Simulation summary

## Sc2NiGe6 in Cmmm, No. 65
r²SCAN, harmonic results
lowest optical phonon at Γ (negative if imaginary) by r2SCAN: 78 cm⁻¹
highest phonon at Γ without the LO shift by r2SCAN: 256 cm⁻¹
lowest phonon among the waves that double the cell (negative if imaginary) by r2SCAN: 43 cm⁻¹
most imaginary phonon (negative, or 0 if there is none) by r2SCAN: 0 cm⁻¹
top of the phonon spectrum by r2SCAN: 267 cm⁻¹
mean phonon frequency by r2SCAN: 167 cm⁻¹

## Ti2ZnN in P-3m1, No. 164
r²SCAN, harmonic results
lowest optical phonon at Γ (negative if imaginary) by r2SCAN: 29 cm⁻¹
highest phonon at Γ without the LO shift by r2SCAN: 597 cm⁻¹
lowest phonon among the waves that double the cell (negative if imaginary) by r2SCAN: -35 cm⁻¹
most imaginary phonon (negative, or 0 if there is none) by r2SCAN: -35 cm⁻¹
top of the phonon spectrum by r2SCAN: 610 cm⁻¹

## TaIrSn in P42/mmc, No. 131
r²SCAN, harmonic results
lowest optical phonon at Γ (negative if imaginary) by r2SCAN: 23 cm⁻¹
highest phonon at Γ without the LO shift by r2SCAN: 232 cm⁻¹
lowest phonon among the waves that double the cell (negative if imaginary) by r2SCAN: 11 cm⁻¹
most imaginary phonon (negative, or 0 if there is none) by r2SCAN: 0 cm⁻¹
top of the phonon spectrum by r2SCAN: 232 cm⁻¹
mean phonon frequency by r2SCAN: 153 cm⁻¹

## Si4B4O7N4H2 in Pm, No. 6
r²SCAN+rVV10, harmonic results
lowest optical phonon at Γ (negative if imaginary) by r2SCAN: 20 cm⁻¹
highest phonon at Γ without the LO shift by r2SCAN: 2343 cm⁻¹
lowest phonon among the waves that double the cell (negative if imaginary) by r2SCAN: -20 cm⁻¹
top of the phonon spectrum by r2SCAN: 2344 cm⁻¹

## Y3ZnPO3F2 in R-3m, No. 166
r²SCAN, harmonic results
lowest optical phonon at Γ (negative if imaginary) by r2SCAN: 47 cm⁻¹
highest phonon at Γ without the LO shift by r2SCAN: 581 cm⁻¹
lowest phonon among the waves that double the cell (negative if imaginary) by r2SCAN: 25 cm⁻¹
most imaginary phonon (negative, or 0 if there is none) by r2SCAN: 0 cm⁻¹
top of the phonon spectrum by r2SCAN: 584 cm⁻¹
mean phonon frequency by r2SCAN: 279 cm⁻¹

## KAgV2F12 in R-3
r²SCAN, harmonic results
lowest optical phonon at Γ (negative if imaginary) by r2SCAN: 21 cm⁻¹
highest phonon at Γ without the LO shift by r2SCAN: 670 cm⁻¹
lowest phonon among the waves that double the cell (negative if imaginary) by r2SCAN: -22 cm⁻¹
most imaginary phonon (negative, or 0 if there is none) by r2SCAN: -22 cm⁻¹
top of the phonon spectrum by r2SCAN: 750 cm⁻¹

## BaZr4N6 in P2/m, No. 10
r²SCAN, harmonic results
lowest optical phonon at Γ (negative if imaginary) by r2SCAN: 57 cm⁻¹
highest phonon at Γ without the LO shift by r2SCAN: 665 cm⁻¹
lowest phonon among the waves that double the cell (negative if imaginary) by r2SCAN: -28 cm⁻¹
most imaginary phonon (negative, or 0 if there is none) by r2SCAN: -28 cm⁻¹
top of the phonon spectrum by r2SCAN: 696 cm⁻¹

## ScRu3Be2Al6 in P6/mmm, No. 191
r²SCAN, harmonic results
lowest optical phonon at Γ (negative if imaginary) by r2SCAN: 100 cm⁻¹
highest phonon at Γ without the LO shift by r2SCAN: 591 cm⁻¹
lowest phonon among the waves that double the cell (negative if imaginary) by r2SCAN: 52 cm⁻¹
most imaginary phonon (negative, or 0 if there is none) by r2SCAN: 0 cm⁻¹
top of the phonon spectrum by r2SCAN: 591 cm⁻¹
mean phonon frequency by r2SCAN: 280 cm⁻¹

## CaRu2Ge2 in I4/mmm, No. 139
r²SCAN, harmonic results
lowest optical phonon at Γ (negative if imaginary) by r2SCAN: 130 cm⁻¹
highest phonon at Γ without the LO shift by r2SCAN: 284 cm⁻¹
lowest phonon among the waves that double the cell (negative if imaginary) by r2SCAN: 66 cm⁻¹
most imaginary phonon (negative, or 0 if there is none) by r2SCAN: 0 cm⁻¹
top of the phonon spectrum by r2SCAN: 285 cm⁻¹
mean phonon frequency by r2SCAN: 184 cm⁻¹

## Sr4Ga2HfWO12 in P4/m, No. 83
r²SCAN, harmonic results
lowest optical phonon at Γ (negative if imaginary) by r2SCAN: -30 cm⁻¹
highest phonon at Γ without the LO shift by r2SCAN: 851 cm⁻¹
lowest phonon among the waves that double the cell (negative if imaginary) by r2SCAN: 19 cm⁻¹
most imaginary phonon (negative, or 0 if there is none) by r2SCAN: -30 cm⁻¹
top of the phonon spectrum by r2SCAN: 851 cm⁻¹

## GdY2Sc3O6(O2)3 in Cm, No. 8
harmonic phonons (r²SCAN, with PBEsol's Born charges) results
lowest optical phonon at Γ (negative if imaginary) by r2SCAN: 139 cm⁻¹
highest phonon at Γ without the LO shift by r2SCAN: 917 cm⁻¹
lowest phonon among the waves that double the cell (negative if imaginary) by r2SCAN: 87 cm⁻¹
most imaginary phonon (negative, or 0 if there is none) by r2SCAN: 0 cm⁻¹
top of the phonon spectrum by r2SCAN: 919 cm⁻¹
mean phonon frequency by r2SCAN: 362 cm⁻¹

## indium(I) bromide in Fm-3m, No. 225
r²SCAN, harmonic results
lowest optical phonon at Γ (negative if imaginary) by r2SCAN: 44 cm⁻¹
highest phonon at Γ without the LO shift by r2SCAN: 44 cm⁻¹
lowest phonon among the waves that double the cell (negative if imaginary) by r2SCAN: -48 cm⁻¹
most imaginary phonon (negative, or 0 if there is none) by r2SCAN: -48 cm⁻¹
top of the phonon spectrum by r2SCAN: 114 cm⁻¹

## AcTe3 in Cmcm
r²SCAN+rVV10, harmonic results
lowest optical phonon at Γ (negative if imaginary) by r2SCAN: 29 cm⁻¹
highest phonon at Γ without the LO shift by r2SCAN: 132 cm⁻¹
lowest phonon among the waves that double the cell (negative if imaginary) by r2SCAN: 13 cm⁻¹
most imaginary phonon (negative, or 0 if there is none) by r2SCAN: 0 cm⁻¹
top of the phonon spectrum by r2SCAN: 136 cm⁻¹
mean phonon frequency by r2SCAN: 89 cm⁻¹

## B6AsP5 in C222
r²SCAN, harmonic results
lowest optical phonon at Γ (negative if imaginary) by r2SCAN: 230 cm⁻¹
highest phonon at Γ without the LO shift by r2SCAN: 808 cm⁻¹
lowest phonon among the waves that double the cell (negative if imaginary) by r2SCAN: 149 cm⁻¹
most imaginary phonon (negative, or 0 if there is none) by r2SCAN: 0 cm⁻¹
top of the phonon spectrum by r2SCAN: 813 cm⁻¹
mean phonon frequency by r2SCAN: 532 cm⁻¹

## Hf19C12Te5 in P-62m, No. 189
r²SCAN, harmonic results
lowest optical phonon at Γ (negative if imaginary) by r2SCAN: 37 cm⁻¹
highest phonon at Γ without the LO shift by r2SCAN: 602 cm⁻¹
lowest phonon among the waves that double the cell (negative if imaginary) by r2SCAN: 15 cm⁻¹
most imaginary phonon (negative, or 0 if there is none) by r2SCAN: 0 cm⁻¹
top of the phonon spectrum by r2SCAN: 614 cm⁻¹
mean phonon frequency by r2SCAN: 276 cm⁻¹

## Hf3CuBe5 in P-62m
r²SCAN, harmonic results
lowest optical phonon at Γ (negative if imaginary) by r2SCAN: 90 cm⁻¹
highest phonon at Γ without the LO shift by r2SCAN: 612 cm⁻¹
lowest phonon among the waves that double the cell (negative if imaginary) by r2SCAN: -134 cm⁻¹
most imaginary phonon (negative, or 0 if there is none) by r2SCAN: -134 cm⁻¹
top of the phonon spectrum by r2SCAN: 613 cm⁻¹

## MgMnFeH6 in F-43m, No. 216
harmonic phonons (r²SCAN, with PBEsol+U's Born charges) results
lowest optical phonon at Γ (negative if imaginary) by r2SCAN: -174 cm⁻¹
highest phonon at Γ without the LO shift by r2SCAN: 1950 cm⁻¹
lowest phonon among the waves that double the cell (negative if imaginary) by r2SCAN: -75 cm⁻¹
most imaginary phonon (negative, or 0 if there is none) by r2SCAN: -174 cm⁻¹
top of the phonon spectrum by r2SCAN: 1979 cm⁻¹

## cubic MoC in Fm-3m
r²SCAN, harmonic results
lowest optical phonon at Γ (negative if imaginary) by r2SCAN: 356 cm⁻¹
highest phonon at Γ without the LO shift by r2SCAN: 356 cm⁻¹
lowest phonon among the waves that double the cell (negative if imaginary) by r2SCAN: -133 cm⁻¹
most imaginary phonon (negative, or 0 if there is none) by r2SCAN: -133 cm⁻¹
top of the phonon spectrum by r2SCAN: 684 cm⁻¹

## Ba35PtO36 in Amm2
r²SCAN, harmonic results
lowest optical phonon at Γ (negative if imaginary) by r2SCAN: 40 cm⁻¹
highest phonon at Γ without the LO shift by r2SCAN: 469 cm⁻¹
lowest phonon among the waves that double the cell (negative if imaginary) by r2SCAN: 23 cm⁻¹
most imaginary phonon (negative, or 0 if there is none) by r2SCAN: 0 cm⁻¹
top of the phonon spectrum by r2SCAN: 469 cm⁻¹
mean phonon frequency by r2SCAN: 180 cm⁻¹

## CdBe4Te5 in I-4m2, No. 119
r²SCAN+rVV10, harmonic results
lowest optical phonon at Γ (negative if imaginary) by r2SCAN: 40 cm⁻¹
highest phonon at Γ without the LO shift by r2SCAN: 518 cm⁻¹
lowest phonon among the waves that double the cell (negative if imaginary) by r2SCAN: 24 cm⁻¹
most imaginary phonon (negative, or 0 if there is none) by r2SCAN: 0 cm⁻¹
top of the phonon spectrum by r2SCAN: 518 cm⁻¹
mean phonon frequency by r2SCAN: 240 cm⁻¹

## LaYCu6Ga4Rh4O24 in P23, No. 195, element: Y
r²SCAN, harmonic results
lowest optical phonon at Γ (negative if imaginary) by r2SCAN: 112 cm⁻¹
highest phonon at Γ without the LO shift by r2SCAN: 683 cm⁻¹
lowest phonon among the waves that double the cell (negative if imaginary) by r2SCAN: 78 cm⁻¹
most imaginary phonon (negative, or 0 if there is none) by r2SCAN: 0 cm⁻¹
top of the phonon spectrum by r2SCAN: 692 cm⁻¹
mean phonon frequency by r2SCAN: 378 cm⁻¹

## Ni2BeSi in P21, No. 4
r²SCAN, harmonic results
lowest optical phonon at Γ (negative if imaginary) by r2SCAN: 179 cm⁻¹
highest phonon at Γ without the LO shift by r2SCAN: 530 cm⁻¹
lowest phonon among the waves that double the cell (negative if imaginary) by r2SCAN: 125 cm⁻¹
most imaginary phonon (negative, or 0 if there is none) by r2SCAN: 0 cm⁻¹
top of the phonon spectrum by r2SCAN: 546 cm⁻¹
mean phonon frequency by r2SCAN: 303 cm⁻¹

## Sr6Cr2Ge3WO18 in P-3m1, No. 164
harmonic phonons (r²SCAN, with PBEsol+U's Born charges) results
lowest optical phonon at Γ (negative if imaginary) by r2SCAN: -16 cm⁻¹
highest phonon at Γ without the LO shift by r2SCAN: 866 cm⁻¹
lowest phonon among the waves that double the cell (negative if imaginary) by r2SCAN: 49 cm⁻¹
top of the phonon spectrum by r2SCAN: 866 cm⁻¹

## Nd8Al3N6 in P-3m1
r²SCAN, harmonic results
lowest optical phonon at Γ (negative if imaginary) by r2SCAN: 65 cm⁻¹
highest phonon at Γ without the LO shift by r2SCAN: 470 cm⁻¹
lowest phonon among the waves that double the cell (negative if imaginary) by r2SCAN: 30 cm⁻¹
most imaginary phonon (negative, or 0 if there is none) by r2SCAN: 0 cm⁻¹
top of the phonon spectrum by r2SCAN: 470 cm⁻¹
mean phonon frequency by r2SCAN: 224 cm⁻¹